Calculated properties

crystal & case & theory & remark & result \\
\hline
clean (0001) surface of ruthenium & RuO4 adsorbed on a full inhibitor layer of 3-hexyne (bound by hexyne → C6H9* + ½ H2; 3.2 per nm²), less one molecule per cell,, 1.57 nm² surface unit cell & transition-state theory on rev-vdW-DF2//r²SCAN+rVV10 & not checked against measurements; with estimated vibrations & activation energy for molecular desorption from the Arrhenius equation at 250 °C 3.24 eV; log10 of the first-order rate constant for molecular desorption in s⁻¹ at 150 °C -20.9; log10 of the first-order rate constant for molecular desorption in s⁻¹ at 250 °C -13.5; log10 of the first-order rate constant for molecular desorption in s⁻¹ at 350 °C -8.5 \\
amorphous HfO$_{2}$ with 6.7 OH/nm² & bis(cyclopentadienyl)dimethylhafnium adsorbed on a full inhibitor layer of acetic acid (bound by AcOH + OH* → C2H3O2* + H2O; 6.7 per nm²), 1.19 nm² surface unit cell & transition-state theory on ωB97M-V//r²SCAN+rVV10 & not checked against measurements; one patch of a glass that a learned potential made; with estimated vibrations & activation energy for molecular desorption from the Arrhenius equation at 250 °C 0.83 eV; log10 of the first-order rate constant for molecular desorption in s⁻¹ at 150 °C 7.8; log10 of the first-order rate constant for molecular desorption in s⁻¹ at 250 °C 9.8; log10 of the first-order rate constant for molecular desorption in s⁻¹ at 350 °C 11.0 \\
clean (110) surface of tungsten & (cyclopentadienyl)tris(dimethylamido)hafnium adsorbed on a full inhibitor layer of pyrrole (bound by pyrrole → C4H4N* + ½ H2; 4.7 per nm²), 1.48 nm² surface unit cell & transition-state theory on optB88-vdW//r²SCAN+rVV10 & not checked against measurements; with estimated vibrations & activation energy for molecular desorption from the Arrhenius equation at 250 °C 1.15 eV; log10 of the first-order rate constant for molecular desorption in s⁻¹ at 150 °C 5.4; log10 of the first-order rate constant for molecular desorption in s⁻¹ at 250 °C 8.0; log10 of the first-order rate constant for molecular desorption in s⁻¹ at 350 °C 9.8 \\
dehydrated surface of amorphous SiO$_{2}$ bearing strained, exposed Si centers and 1.4 free OH groups per square nanometer & tetrakis(dimethylamido)hafnium adsorbed on a full inhibitor layer of butanethiol (bound by BuSH → C4H9S* + H*; 0.7 per nm²), 1.45 nm² surface unit cell & transition-state theory on optB88-vdW//r²SCAN+rVV10 & not checked against measurements; one patch of a glass that a learned potential made; the slab has a lower form; with estimated vibrations & activation energy for molecular desorption from the Arrhenius equation at 250 °C 2.05 eV; log10 of the first-order rate constant for molecular desorption in s⁻¹ at 150 °C 0.1; log10 of the first-order rate constant for molecular desorption in s⁻¹ at 250 °C 4.7; log10 of the first-order rate constant for molecular desorption in s⁻¹ at 350 °C 7.9 \\
TiN(111), with a full layer of O in the places of the next N, and H on one O in three & tetrakis(dimethylamido)molybdenum adsorbed, 0.93 nm² cell & transition-state theory on r²SCAN+rVV10 & not checked against measurements; a lower, reacted state exists & activation energy for molecular desorption from the Arrhenius equation at 250 °C 1.07 eV; log10(ν$_{des}$ / s⁻¹) for desorption of the intact molecule at 250 °C 18.0; log10 of the first-order rate constant for molecular desorption in s⁻¹ at 150 °C 5.2; log10 of the first-order rate constant for molecular desorption in s⁻¹ at 250 °C 7.7; log10 of the first-order rate constant for molecular desorption in s⁻¹ at 350 °C 9.3; log10 of the first-order rate constant for molecular desorption in s⁻¹ at 450 °C 10.5 \\
amorphous Si$_{3}$N$_{4}$ film surface with NH$_{2}$ and NH site densities of 4.3 and 4.3 nm⁻², respectively & MoOF4 adsorbed on a full inhibitor layer of acetic acid (bound by AcOH + NH2* → C2H3O2* + NH3; 4.3 per nm²), 1.16 nm² surface unit cell & transition-state theory on rev-vdW-DF2//r²SCAN+rVV10 & not checked against measurements; one patch of a glass that a learned potential made; the slab has a lower form; with estimated vibrations & activation energy for molecular desorption from the Arrhenius equation at 400 °C 0.97 eV; log10 of the first-order rate constant for molecular desorption in s⁻¹ at 250 °C 6.5; log10 of the first-order rate constant for molecular desorption in s⁻¹ at 400 °C 8.6; log10 of the first-order rate constant for molecular desorption in s⁻¹ at 550 °C 10.0 \\
hydroxylated m-ZrO$_{2}$($\bar{1}$11) surface (4.5 bridging OH/nm²) & MoOF4 adsorbed, 1.33 nm² surface unit cell & transition-state theory on HSE06-D3(BJ)//r²SCAN+rVV10 & not checked against measurements; includes a rearrangement of the surface & activation energy for molecular desorption from the Arrhenius equation at 250 °C 3.06 eV; log10 of the first-order rate constant for molecular desorption in s⁻¹ at 150 °C -18.1; log10 of the first-order rate constant for molecular desorption in s⁻¹ at 250 °C -11.1; log10 of the first-order rate constant for molecular desorption in s⁻¹ at 350 °C -6.4; log10 of the first-order rate constant for molecular desorption in s⁻¹ at 450 °C -3.0 \\
bare Mo(110) & trimethylgallium adsorbed on a full inhibitor layer of (dimethylamino)trimethylsilane (bound by SiMe3(NMe2) → SiC5H14N* + ½ H2; 2.0 per nm²), 1.54 nm² cell & transition-state theory on r²SCAN+rVV10 & not checked against measurements; it binds more strongly between the inhibitors; rates may be too high at low temperature; with estimated vibrations & activation energy for molecular desorption from the Arrhenius equation at 250 °C 0.34 eV; log10(ν$_{des}$ / s⁻¹) for desorption of the intact molecule at 250 °C 16.1; log10 of the first-order rate constant for molecular desorption in s⁻¹ at 150 °C 12.1; log10 of the first-order rate constant for molecular desorption in s⁻¹ at 250 °C 12.8 \\
amorphous Al$_{2}$O$_{3}$ with 7.2 OH/nm² & MoCl5 adsorbed on a full inhibitor layer of aniline (bound by aniline + OH* → C6H6N* + H2O; 4.5 per nm²), less one molecule per cell,, 1.11 nm² surface unit cell & transition-state theory on rev-vdW-DF2//r²SCAN+rVV10 & not checked against measurements; one patch of a glass that a learned potential made; the adsorbed precursor has a lower state, perhaps behind a barrier; the slab has a lower form; with estimated vibrations & activation energy for molecular desorption from the Arrhenius equation at 400 °C 0.47 eV; log10 of the first-order rate constant for molecular desorption in s⁻¹ at 250 °C 12.0; log10 of the first-order rate constant for molecular desorption in s⁻¹ at 400 °C 13.0 \\
clean (111) surface of copper & isopropoxodimethylaluminium adsorbed on a full inhibitor layer of acetylacetone (enol) (bound by Hacac → C5H7O2* + ½ H2; 2.7 per nm²), less one molecule per cell,, 1.48 nm² surface unit cell & transition-state theory on rev-vdW-DF2//r²SCAN+rVV10 & not checked against measurements; with estimated vibrations & activation energy for molecular desorption from the Arrhenius equation at 250 °C 1.51 eV; log10 of the first-order rate constant for molecular desorption in s⁻¹ at 150 °C 0.8; log10 of the first-order rate constant for molecular desorption in s⁻¹ at 250 °C 4.3; log10 of the first-order rate constant for molecular desorption in s⁻¹ at 350 °C 6.6 \\
amorphous Ta2O5 with 4.7 OH per nm² & MoCl5 adsorbed on a full inhibitor layer of butylphosphonic acid (bound by BuPO3H2 + OH* → PC4H10O3* + H2O; 4.7 per nm²), 1.27 nm² cell & transition-state theory on r²SCAN+rVV10 & not checked against measurements; one patch of a glass that a learned potential made; the slab has a lower form; with estimated vibrations & activation energy for molecular desorption from the Arrhenius equation at 400 °C 0.47 eV; log10(ν$_{des}$ / s⁻¹) for desorption of the intact molecule at 400 °C 16.5; log10 of the first-order rate constant for molecular desorption in s⁻¹ at 250 °C 12.0; log10 of the first-order rate constant for molecular desorption in s⁻¹ at 400 °C 13.0 \\